We ran LDA on the (110) RhBi4 surface (P4/nbm) (6.6 Å film) (remark: doubtful: it includes the strain energy of another functional's geometry) and found that its surface energy per unit area is 0.77 J m⁻².